First-principles data

formula, space group, system, method, remark, ionization energy [eV]
trigonal ordered GaSe0.5S0.5, P-3m1, "2D sheet, N = 2 layers", r2SCAN+D3(BJ), -, 6.02
cubic SrCaSn, F-43m, "(1 1 0) face, 16.3 Å thick film", r2SCAN, -, 3.33
monoclinic ordered Cs0.4Li0.6I, C2/m, "(0 1 0) face, 9.3 Å thick film", r2SCAN+D3(BJ)-ATM, -, 5.98
tetragonal Cs2NiCl5, I4mm, "(1 0 0) face, 10.8 Å thick film", PBEsol, -, 6.12
ZrSn4S10, -, 2D sheet, HSE06, -, 7.33
monoclinic Sr2AlGeP, P21/m, "(0 1 0) face, 16.9 Å thick film", HISS, -, 3.73
SnTeS4, -, "tantalum on the tin site in a sheet, 1 out of 12", PBEsol, -, 5.44
RaBe2P2, I4/mmm, "(100) surface, 9.4 Å film", r2SCAN+D3(BJ)-ATM, -, 3.92
CaMgF4, -, "(001)-cut slab, roughly 8 angstroms thick, using the ordered phase's crystallographic axes, outermost fluorine atoms replaced by chlorine", r2SCAN, -, 7.68
thallium oxychloride, -, "sulfur on the chlorine site in a sheet, 1 out of 8", HSE06, doubtful, 8.06
orthorhombic BaPdCl4, Pbcn, "(0 1 0) face, 18.6 Å thick film", r2SCAN, -, 5.84
tetragonal Rb2Hg2SnI4, I4/mmm, "(1 0 1) face, 18.8 Å thick film", HSE06, -, 4.72
orthorhombic La2TaN3O, Immm, "(1 0 0) face, 5.9 Å thick film", HSE06, -, 3.16
monoclinic Pb4S2SeTe, C2/m, "(1 0 0) face, 21.1 Å thick film", PBEsol, -, 5.16
trigonal SrCuO6I, P312, "(11-20) face, 10.3 Å thick film", HISS, -, 8.29
triclinic GaSe2, P-1, "2D sheet, N = 2 layers", HISS, -, 5.57
BaCuAs, P213, "(001) surface, 16.5 Å film", HSEsol, -, 3.28
orthorhombic Ag2GeS2Te, Imm2, "(0 1 0) face, 11.9 Å thick film", HSE06, -, 5.53
monoclinic InGaPSb, Cm, "(0 1 0) face, 8.5 Å thick film", PBEsol, -, 4.93
tetragonal MgZrN2, I41/amd, "(1 1 0) face, 7.9 Å thick film", PBEsol, -, 3.77
monoclinic K2ThAu2Te4, C2/m, "(1 0 0) face, 8.1 Å thick film", PBEsol, -, 4.36
monoclinic K2HgTe2, C2/m, "(0 1 0) face, 7.0 Å thick film", HSE06, -, 5.29
monoclinic YGaI4, C2/m, "2D sheet, N = 2 layers", HISS, -, 5.90
monoclinic Cd3ZnS3Te, Cm, "(0 1 0) face, 10.3 Å thick film", EV93, -, 5.35